First-principles data

r2SCAN run on non-crystalline In-Zn oxide of metal composition In:Zn = 1:5, 11 non-hydroxyl O atoms (those within 4 Å of the defect) at interstitial H (charge -1; as a hydroxyl; nearest metals In at 2.3 Å, Zn at 2.4 Å, Zn at 2.5 Å, Zn at 2.5 Å and Zn at 2.6 Å) (remark: not checked against measurements; a learned potential made the glass; metals trap two of the electrons, and in HSE06 such forms are almost never as stable as charge +1; without the cell's charged background, about 0.2 eV higher per unit of positive charge) finished: average O 1s XPS binding-energy shift (initial-state approximation, referenced to the same atoms without the defect) = -0.16 eV
HSE06+rVV10 on r2SCAN+rVV10 geometries run on Nb single atom on a free-standing 1H-MoS2 monolayer with a single O-for-S substitution in the top S layer (remark: the same calculation in r2SCAN+rVV10 missed its lab check; a lower state that displaces an atom of the sheet isn't counted) finished: E_sheet + E_free atom − E_sheet+atom at the most stable site = 3.52 eV, lowest-energy-site energy with respect to an adatom on the pristine monolayer = -0.84 eV
r2SCAN+rVV10 run on wurtzite-structure GaN containing 12.5 at.% lithium and 25 at.% titanium relative to total cations, unstressed, disorder represented by a single Ga30Ti12Li6N48 quasirandom cell finished: effective coordination number of Ga = 3.9, average first-shell bond length of Ga = 1.944 angstrom, effective coordination number of Li = 3.8, average first-shell bond length of Li = 2.052 angstrom, effective coordination number of Ti = 3.9, average first-shell bond length of Ti = 1.923 angstrom
PBEsol ΔSCF on r2SCAN+rVV10 geometries run on pristine Ru(0001), O atom (bonded to C, and to Ru of the surface) of intact adsorbed EtCOOH, adsorbed at a surface density of 0.99 × 10¹⁴ per cm² (remark: not checked against measurements) finished: core-level O 1s binding-energy shift (relative to O bonded to C in gaseous EtCOOH, after adding the adsorbate-free surface's work function) = -0.68 eV
transition-state theory on rev-vdW-DF2//r2SCAN+rVV10 (no better than guessing on published processes) run on bare Si(100), with buckled dimers (p(2×2)) versus amorphous Si3N4 with 4.3 NH2 and 4.3 NH per nm², initial uptake of methylsilane with no inhibitor, at 10 Pa precursor (remark: this method missed its lab check on sticking probabilities; first steps on ideal surfaces, not a film's selectivity; one patch of a glass that a learned potential made; the slab has a lower form; this approach missed its lab check on selectivity; uptake on bare Si may be too low) finished: log₁₀ of the uptake rate on bare Si relative to that on Si3N4 (T = 400 °C) = 10.4, log₁₀ of the uptake rate on bare Si relative to that on Si3N4 (T = 500 °C) = 8.9
r2SCAN+rVV10 on rescaled r2SCAN geometries run on wolfram (W) in Im-3m, cubic, S–vacancy complex, equilibrated vacancies, P_H2S = P_H2 = 1 bar, provided no compound phase forms (remark: not checked against measurements) finished: base-10 logarithm of the solid solubility of sulfur at 100 °C in atoms per matrix atom = -37.2, base-10 logarithm of the solid solubility of sulfur at 400 °C in atoms per matrix atom = -21.2, base-10 logarithm of the solid solubility of sulfur at 800 °C in atoms per matrix atom = -13.6
r2SCAN with semicore states run on a-InGaZnO (In:Ga:Zn = 1:3:2), O atom (bonded to 1 In, 1 Ga and 2 Zn at 1.90 to 2.16 Å), no defects, quench #5 (remark: such values missed their lab check; a learned potential made the glass) finished: ¹⁷O quadrupole coupling C_Q (eQV_zz/h) = 3.00 MHz
RPBE run on Pd impurity at the Sigma 3 (111) symmetric tilt boundary about [1-10] in bcc Mo, 0.69 nm² per solute atom (remark: the same calculation in r2SCAN missed its lab check) finished: solute binding energy at the most stable site relative to a substitutional site in bulk Mo, negative if bound = -1.22 eV
r2SCAN+rVV10 run on vacuum-separated ZrO2 (-111) slab containing 5 cation layers and constructed from the monoclinic structure (space group P21/c), 2 F in place of one O, substitution density 4 per 44 Å² on each surface (remark: not checked against measurements) finished: mean bond length of F bound to 3 cations (inside the film) = 2.31 Å, mean Bader charge of F bound to 3 cations (inside the film) = -0.80 e
RPBE run on nickel monosilicide (NiSi) in Pnma, orthorhombic, ruthenium-on-silicon substitution (RuSi) (remark: not checked against measurements) finished: ΔE_f relative to the most stable Ru site (Ni-rich limit set by E_f = 0 for a native defect) = 1.32 eV, ΔE_f relative to the most stable Ru site (Si-rich limit set by E_f = 0 for a native defect) = 5.07 eV, defect formation energy relative to the lowest-energy Ru site, with chemical potentials halfway between their extremes = 3.19 eV
LDA run on polar orthorhombic HfO2 containing Zr on 75% of the cation sites in a planar arrangement, adjacent cation planes normal to the b axis being filled in turn, zero stress, Zr24Hf8O64 supercell, homogeneous polarization switching via the tetragonal phase (remark: not checked against measurements) finished: ferroelectric switching barrier = 47.8 meV per formula unit, energy of the switched state relative to the initial state, with the dopant sites unchanged = -0.1 meV per formula unit, ½ΔP on switching, c-axis component = 56.6 μC/cm2
RPBE//rev-vdW-DF2 run on surface-bound cyclo[CH(SiI3)CHCHCHCH] on the Si-terminated RhSi(011) slab (MnP-type bulk cell with b < a < c) (remark: the same calculation in rev-vdW-DF2 missed its lab check) finished: adsorption energy ΔE_ads (exothermic negative) = -0.06 eV, ΔE_form (ref. HI(g), SiH4(g), CH4(g), H2(g)) = 4.82 eV
PBEsol + Boltzmann transport with a constant mean free path run on Hf2GaSb3 in P-4m2, r2SCAN structure (remark: the same calculation in r2SCAN missed its lab check; the mean Hall coefficient's sign depends on the scattering that is assumed; so anisotropic that a polycrystal's value can lie far from the mean) finished: ordinary low-field Hall coefficient R_H for B ∥ a at 295 K (negative for electrons) = 0.173 ×10⁻¹⁰ m³/C, R_H (ordinary, B → 0, B ∥ c, T = 295 K, negative if electron-like) = 2.22 ×10⁻¹⁰ m³/C, ordinary R_H at 295 K (low-field limit, directional average, negative if electron-like) = 0.856 ×10⁻¹⁰ m³/C
r2SCAN+rVV10 run on amorphous SiO2 (4.1 OH/nm²), etch step (*O)2SiF2 + HF(g) → (*O)SiF3 + *OH (HF breaking the Si-O back bond), Si site with initial d(Si–F) = 1.58, 1.58 Å and d(Si–O) = 1.59, 1.61 Å, 1.45 nm² supercell (remark: not checked against measurements; one patch of a glass that a learned potential made; one site of one small amorphous model; the surface is metastable, as it has a lower form) finished: E_ads before reaction (negative = bound) = -0.39 eV, product energy with respect to the separated reactants = -0.34 eV, minimum ΔE_rxn over the sites sampled (separated reactants → product) = -0.55 eV
HSE06 + transition-state theory with a kT/h prefactor run on N dangling bond bonded to three Ga, close to the interface of Si3N4 on polar GaN faces, 1.0 Å into the GaN from interface 2, the N face, (000-1), of GaN against Si3N4, total charge 0, reaction: among the atoms of N• + H2, a step that breaks N-Si and forms N-H and Si-N (remark: one path at one site in one model; a more direct path may be much lower; the dangling bond's spin starts on another atom; not checked against measurements) finished: log₁₀ of the forward reaction rate (s⁻¹) including zero-point energy at 125 °C = -0.1, log₁₀ of the forward reaction rate (s⁻¹) including zero-point energy at 400 °C = 5.4
ωB97X-D3(BJ) run on gas-phase reaction Ru(chd)(CO)2 + Si(NH2)4 → RuH(NHSi(NH2)3)(chd)(CO)2, second reactant: a molecular model of an amino group; surface modeled: silicon nitride; chd: 1,3-cyclohexadiene finished: Hirshfeld charge of Ru in the first reactant = 0.30 e, H–N bond length (reacting bond, second reactant) = 1.01 angstrom, H–N Mayer bond order in the second reactant (reacting bond) = 0.95